{"compound": "Na2LiI3Br6", "space_group": "C2/m", "method": "EV93", "hole mass (harmonic mean over directions) [m_e]": 1.463}
{"compound": "MgPbZnSe3", "space_group": "P3m1", "method": "DFT-PBEsol", "hole mass (harmonic mean over directions) [m_e]": 0.594}
{"compound": "La4Si3GeO14", "space_group": "Pm", "method": "r2SCAN+rVV10", "hole mass (harmonic mean over directions) [m_e]": 1.994}
{"compound": "LaGaSe2", "space_group": "Pm", "method": "DFT-r2SCAN", "hole mass (harmonic mean over directions) [m_e]": 0.384}
{"compound": "SrMg2H6", "space_group": "P4/mmm", "method": "DFT-r2SCAN", "hole mass (harmonic mean over directions) [m_e]": 0.643}
{"compound": "Ba2CN2Cl2", "space_group": "C2/m", "method": "DFT (LDA)", "remark": "doubtful", "hole mass (harmonic mean over directions) [m_e]": 1.957}
{"compound": "InGaAl2Sb4", "space_group": "P-42m", "method": "DFT (LDA)", "remark": "doubtful: the gap is so narrow that the bands may be inverted", "hole mass (harmonic mean over directions) [m_e]": 0.069}
{"compound": "KTlCu2Br2Cl2", "space_group": "C2", "method": "DFT-PBEsol", "hole mass (harmonic mean over directions) [m_e]": 1.809, "highest zone-centre vibration of the computed cell [cm⁻¹]": 387.4, "energy of mixing from KTlCu2Cl4 and KTlCu2Br4 in the I222 structure [meV/atom]": 3.264}
{"compound": "K2GaAlO4", "space_group": "P2/m", "method": "DFT-PBEsol", "remark": "doubtful", "hole mass (harmonic mean over directions) [m_e]": 1.395}
{"compound": "Sb2S2Se", "space_group": "R3m", "method": "DFT (LDA)", "hole mass (harmonic mean over directions) [m_e]": 0.190}
{"compound": "Mg2ZrTiN4", "space_group": "P2/m", "method": "TASK", "hole mass (harmonic mean over directions) [m_e]": 0.463}
{"compound": "Cs2K2ZnP2", "space_group": "R-3m", "method": "SOGGA", "hole mass (harmonic mean over directions) [m_e]": 1.712, "shear modulus (Hill average) [GPa]": 8.03, "Young's modulus (Hill average) [GPa]": 20.54, "elastic constant C11 [GPa]": 27.52, "elastic constant C12 [GPa]": 11.75}
{"compound": "Cs2GaCl5", "space_group": "I4mm", "method": "AM05", "remark": "doubtful", "hole mass (harmonic mean over directions) [m_e]": 3.322}
{"compound": "RbCdSbF6", "space_group": "P312", "method": "r2SCAN+D3(BJ)-ATM", "remark": "doubtful", "hole mass (harmonic mean over directions) [m_e]": 5.694}
{"compound": "SrCaMgN6C6O6", "space_group": "R3", "method": "DFT-PBEsol", "hole mass (harmonic mean over directions) [m_e]": 2.646, "shear modulus (Hill average) [GPa]": 36.41, "Young's modulus (Hill average) [GPa]": 93.27, "highest zone-centre vibration of the computed cell [cm⁻¹]": 1554, "energy of mixing from Ca2MgN6C6O6 and Sr2MgN6C6O6 in the R-3 structure [meV/atom]": 1.911, "Poisson's ratio (Hill average)": 0.281}
{"compound": "ScPdAs", "space_group": "F-43m", "method": "LDA (VWN)", "hole mass (harmonic mean over directions) [m_e]": 0.187}
{"compound": "KSrIrH6", "space_group": "F-43m", "method": "DFT-PBEsol", "remark": "doubtful", "hole mass (harmonic mean over directions) [m_e]": 9.221}
{"compound": "NaGeAs", "space_group": "R3m", "method": "DFT (LDA)", "remark": "doubtful: the gap is so narrow that the bands may be inverted", "hole mass (harmonic mean over directions) [m_e]": 0.317}
{"compound": "Hf2ZrN4", "space_group": "C2/m", "method": "DFT-PBEsol", "remark": "doubtful: two programs disagree under PBEsol", "hole mass (harmonic mean over directions) [m_e]": 0.988}
{"compound": "KCuCdS2", "space_group": "Cmme", "method": "DFT-PBEsol", "remark": "doubtful", "hole mass (harmonic mean over directions) [m_e]": 1.127}
{"compound": "BaSrLa4Ca2O10", "space_group": "I422", "method": "DFT-r2SCAN", "hole mass (harmonic mean over directions) [m_e]": 3.399}
{"compound": "Ba2SiGeSe6", "space_group": "C2", "method": "DFT-r2SCAN", "remark": "doubtful", "hole mass (harmonic mean over directions) [m_e]": 0.992}
{"compound": "Ge3SeS5", "space_group": "R3", "method": "DFT (LDA)", "hole mass (harmonic mean over directions) [m_e]": 0.457}
{"compound": "LuClI2", "space_group": "P21/m", "method": "rVV10", "remark": "doubtful", "hole mass (harmonic mean over directions) [m_e]": 0.561}
{"compound": "Ca5Bi2O2", "space_group": "P4/mmm", "method": "optB86b-vdW", "hole mass (harmonic mean over directions) [m_e]": 0.183}
{"compound": "PSeCl", "space_group": "P21/m", "method": "optB88-vdW", "hole mass (harmonic mean over directions) [m_e]": 1.063}
{"compound": "Sc5AgS8", "space_group": "F-43m", "method": "DFT-PBEsol", "hole mass (harmonic mean over directions) [m_e]": 0.811, "shear modulus (Hill average) [GPa]": 20.71, "Young's modulus (Hill average) [GPa]": 57.10, "elastic constant C11 [GPa]": 96.95, "elastic constant C12 [GPa]": 69.18}
{"compound": "Sr2SiF8", "space_group": "C2/m", "method": "DFT-r2SCAN", "remark": "doubtful", "hole mass (harmonic mean over directions) [m_e]": 2.743}
{"compound": "CsNbO3", "space_group": "R3m", "method": "vdW-DF2", "hole mass (harmonic mean over directions) [m_e]": 2.536}
{"compound": "BaSrCdB2O6", "space_group": "Cm", "method": "SCAN+rVV10", "remark": "doubtful", "hole mass (harmonic mean over directions) [m_e]": 1.408}
{"compound": "CsRbCdCa2O4", "space_group": "Cm", "method": "DFT-r2SCAN", "remark": "doubtful", "hole mass (harmonic mean over directions) [m_e]": 2.538}
{"compound": "AuGaTe2", "space_group": "I-42d", "method": "DFT-HSE06", "remark": "doubtful: the gap is so narrow that the bands may be inverted", "hole mass (harmonic mean over directions) [m_e]": 0.061}